Simulation summary

[r2SCAN+rVV10] aminated m-HfO₂(001) with 3.8 bridging NH₂/nm² and 3.8 bridging OH/nm², surface Hf atom (bonded to 5 O and N, and to O of the adsorbate; 1.2 Å below the adsorbate-free surface's top heavy atom) beside the adsorbed product of the step N-H* + MoO2Cl2 → N-MoO2Cl* + HCl, surface coverage 0.95 nm⁻² (remark: the surface is metastable, as it has a lower form; the product may have lower forms): shortest bond length Hf-O = 1.97 Å, longest bond length Hf-O = 2.24 Å, bond length Hf-N = 2.19 Å, bond length Hf-O (to the adsorbate) = 2.21 Å